First-principles data

DD-PBE0 on HSE06 geometries run on α-Al2O3 (space group R-3c), F on O's site next to Zn on Al's site, charge +1, spin 1/2, about C1 symmetry, nucleus: Zn with 4 O at 1.88 to 2.17 Å, part of the defect, 2.4 Å from the atom with the most spin finished: ⁶⁷Zn electric quadrupole coupling e²qQ/h = 38.0 MHz, spin density integrated over the atom's Voronoi cell = 0.016 electrons
LAK on r2SCAN geometries run on a-InGaZnO4 (cooling rate 3 K/ps), O atom (bonded to 2 In, 1 Ga and 1 Zn; 2.70 Å from the defect) at an O vacancy with one H 2.4 Å away (charge -1; as H on metal; the missing O was bonded to 2 Ga and 1 Zn; the metals nearest to the vacant site are Zn at 1.4 Å, Ga at 1.4 Å, Ga at 2.0 Å, Zn at 3.4 Å and Zn at 3.7 Å) (remark: such values missed their lab check; a learned potential made the glass; it may ionize in a larger cell; metals trap two of the electrons, and in HSE06 such forms are almost never as stable as charge +1) finished: ¹⁷O quadrupole coupling constant (C_Q) = 2.39 MHz
TASK run on Al vacancy close to the Si3N4/Al0.25Ga0.75N interface for the two polar orientations of Al0.25Ga0.75N, 5.8 Å deep in Al0.25Ga0.75N, measured from interface 1 (metal-polar (0001) face of Al0.25Ga0.75N against Si3N4), 4 N neighbours (remark: one site in one model; the defect moves or rebonds away from this site; a broken-symmetry spin state; the same calculation in HSE06 missed its lab check) finished: effective correlation energy U (negative for negative-U behavior), charge state +2 = -1.11 eV, effective correlation energy U (negative for negative-U behavior), charge state +1 = 0.58 eV
LC-ωPBE-D3(BJ)/SMD//B3LYP-D4 run on Si–Ge bond cleavage in Si(GeH3)3-GeH3 (a cluster model of SiGe) by NH2O⁻ in aqueous solution, 1 M etchant, 3 more waters treated explicitly, associative channel (remark: this method missed its lab check; the change with temperature is unreliable; ωB97M-V's barriers for Ge and SiGe are far above those from measured etch rates) finished: lg(k/s⁻¹) per bond from Eyring theory at 80 °C and c(etchant) = 1 mol/L = -1.6
r2SCAN on HSE06 geometries run on diamond cubic Si (space group Fd-3m), Zn on Si's site next to interstitial Cr, charge +1, spin 3/2, about C3v symmetry, nucleus: Si with 4 Si at 2.34 to 2.40 Å and 1 Cr at 2.57 Å, 2.57 Å from the atom with the most spin, mean of 3 alike (remark: may be spin-contaminated; the isotropic part lacks core polarization) finished: isotropic hyperfine interaction with the ²⁹Si nucleus = 6.70 MHz, anisotropic ²⁹Si hyperfine constant b (A∥ = a + 2b) = 1.39 MHz
DFT (r2SCAN) run on interstitial O near the amorphous Al2O3/β-Ga2O3(-201) interface, 4.2 Å into the β-Ga2O3 from interface 1, bonded to 2 O at charge +2, bonded to 3 Ga at charge -2, Fermi level at the VBM of β-Ga2O3, against O2 molecules (remark: one site in one model; not checked against measurements) finished: E_form(q = 0) = 2.20 eV, E_form(q = -1) = 4.53 eV
PBEsol ΔSCF on r2SCAN+rVV10 geometries run on α-cristobalite SiO2(101) slab with single (Q3) silanols at a coverage of 4.9 nm⁻², O atom (in C4H13N2O3Si; bonded to H and O; accepting an H bond from O, donating an H bond to O) of the adsorbed product of the step O-SiH(NMe2)2* + O3 → O-Si(NMe2)2(OOOH)* (earlier: SiH(NMe2)3 binds at O-H and loses NMe2 as HNMe2), adsorbed at an areal density of 0.61/nm² (remark: its lab check passed, but had no case like this; the product may have lower forms; less sure, as electrons probably drifted into a level that the hole pulls down) finished: EB(O 1s) (adsorbate-free surface E_vac = 0, calibrated to one experimental line) = 539.74 eV, O 1s chemical shift referenced to the substrate's own O 1s line = 1.80 eV
DFT (r2SCAN) run on Rh (fcc) sigma-7 (321)[-111] symmetric tilt grain boundary with Ni solute, solute on the Rh site 2.4 Å away from the interface plane, boundary area of 0.81 nm² per solute atom (remark: this method missed its lab check) finished: energy change on moving the solute from a substitutional site in bulk Rh to the segregation site = -0.07 eV
DFT (r2SCAN) run on amorphous In-Ga mixed oxide with a molar In-to-Ga ratio of 1:1, O atom (bonded to 1 In and 2 Ga; 2.99 Å from the defect) at an O vacancy (charge 0; the missing O was bonded to 3 Ga; nearest metals Ga at 1.4 Å, Ga at 1.9 Å, Ga at 2.3 Å, In at 3.4 Å and Ga at 3.7 Å) (remark: such values missed their lab check; a learned potential made the glass) finished: ¹⁷O quadrupole coupling constant (C_Q) = 4.90 MHz, η (EFG) = 0.06
harmonic transition-state theory on rev-vdW-DF2 run on the reaction Ir(acac)(CO)2* → Ir(CO)2* + acac* on Ir(211) precovered with 6.6 CH3 per nm², 1.82 nm² cell, acac: acetylacetonate (remark: this method missed its lab check on clean surfaces' barriers; may be too fast, as any rise to the separated fragments isn't counted) finished: lg(k_fwd/s⁻¹) at 200 °C = 11.2, lg(k_fwd/s⁻¹) at 300 °C = 11.6, lg(k_fwd/s⁻¹) at 400 °C = 11.9, decadic logarithm of the reactive sticking coefficient at 300 °C in the absence of blocking by the layer = 0.0
ωB97M-V/SMD//B3LYP-D4 run on the aqueous cleavage of the Y-O bond of Y(OH)2(H2O)-OY(OH)2(H2O) (a cluster model of Y2O3) by acid hydrolysis with H3O⁺, 3 further explicit waters, etchant at 1 mol/L, hydrolysis (remark: this method missed its lab check; the change with temperature is unreliable; the metal has fewer neighbors than in many solids, so may react far more easily than its film; the metal may hold too few waters; ωB97M-V's barriers on metals are below measured ones; forms with a further bridge, which can be much lower, were left out) finished: ΔG‡(80 °C, largest rise from reactants or any earlier minimum) = 46.3 kJ/mol, lg(k/s⁻¹) per bond from Eyring theory at 80 °C and c(etchant) = 1 mol/L = 6.0, ΔG‡(160 °C, largest rise from reactants or any earlier minimum) = 49.2 kJ/mol, lg(k/s⁻¹) per bond from Eyring theory at 160 °C and c(etchant) = 1 mol/L = 7.0
DD-PBE0 on HSE06 geometries run on hafnia (HfO2) (space group Pca21), N(O)-H(i) associate, defect charge -1, S = 1/2, O position (3 × Hf, d_avg = 2.10 Å), ~C1 point symmetry (remark: this charge is never the stable one; the electron may be partly the host's own) finished: spin population summed over all H atoms = 0.01 electrons, spin population summed over all Hf atoms = 0.64 electrons, spin population summed over all N atoms = 0.00 electrons, spin population summed over all O atoms = 0.36 electrons
HSE06-D3(BJ)//r2SCAN+rVV10 with a CCSD(T) cluster correction run on β-Si3N4(10-10) with NH2 and NH coverages of 4.5 and 4.5 nm⁻², etch step (*N)3Si(NH2) + HF(g) + H2O(g) → (*N)3SiF + H2O(g) + NH3(g) (HF replacing NH2, with H2O as the proton's relay), 1.32 nm² supercell (remark: not checked against measurements) finished: E_rxn (non-interacting products minus non-interacting reactants) = -0.89 eV, final-state energy relative to the separated reactants (products still adsorbed) = -1.91 eV
hybrid DFT (HSE06) run on C-type yttria, point defect N(O), spin magnetic moments of 1 and 2 μB in charge states +4 and +3, respectively, metastable in charge state +3 (remark: it has rearranged away from the named sites; one charge is never the lowest (negative U); a lower electronic state was found; the host also self-traps holes; such energies were too low in their lab check) finished: vertical emission energy for radiative hole capture at charge state +3 = 1.83 eV, vertical hole photoionization energy of the defect in charge state +4 = 3.96 eV
hybrid DFT (HSE06) run on an O vacancy with added S near the interface of SiO2 on Si0.75Ge0.25(001) strained to Si, 0.3 Å into the Si0.75Ge0.25 from interface 1 (remark: one site in one model) finished: net spin magnetic moment in charge state 0 = 0.00 Bohr magnetons, shortest bond length of the S atom, to Si, charge state 0 = 2.120 Å, intrinsic atomic orbital (IAO) partial charge of S in charge state 0 = -0.37 e
PBEsol (partly with r2SCAN force constants) + T-matrix and Boltzmann transport run on 4H-silicon carbide, point defect Re(Si), 4H polytype, hexagonal silicon site, q = +1, 2 unpaired spins, without phonon-carrier scattering, orientation-averaged (remark: the same calculation in r2SCAN missed its lab check on dopants that give free carriers; the defect's scattering is probably a little low; leaves out scattering by the defect's spin or reorientation; from a small supercell, whose images affect the defect strongly) finished: threshold defect concentration (10% decrease in lattice thermal conductivity κ_lat, 300 K) = 8.3e+17 cm⁻³, threshold defect concentration (50% decrease in lattice thermal conductivity κ_lat, 300 K) = 2.7e+19 cm⁻³